Calculated properties

Q: What does DFT-r2SCAN give for RuPo₂ (Pnnm, #58) (remark: with spin-orbit coupling)?
A: The energy above the lowest-energy combination of other phases is 65 meV per atom.

Task: estimate the r²SCAN+rVV10 result for Tl₄Ge₈S₃ (P3̄m1, #164).
Answer: energy above the lowest-energy combination of other phases 40 meV per atom

Task: estimate the DFT-r2SCAN result for Sr₃LaTi₄N₈ (Cmm2, #35).
Answer: energy above the lowest-energy combination of other phases 26 meV per atom and N(EF) 0.25 per eV per atom

Task: estimate the r²SCAN+rVV10 result for Sb₂Te₃ (Pnma, #62).
Answer: energy above the lowest-energy combination of other phases 29 meV per atom

Q: What does DFT-r2SCAN give for MgTa₂O₄ (Pbcn, #60) (remark: with spin-orbit coupling)?
A: The energy above the lowest-energy combination of other phases is 53 meV per atom.

Task: estimate the DFT-r2SCAN result for Li₂Ba₆AgRe₃N₁₂ (P2₁/m, #11).
Answer: energy above the lowest-energy combination of other phases 5 meV per atom

Task: estimate the DFT-r2SCAN result for GaAl₂C (P3m1, #156).
Answer: energy above the lowest-energy combination of other phases 70 meV per atom and N(EF) 0.14 per eV per atom

Q: What does r²SCAN+rVV10 give for PdAu₂SiSe₄ (Ibam, #72)?
A: The energy above the lowest-energy combination of other phases is 19 meV per atom.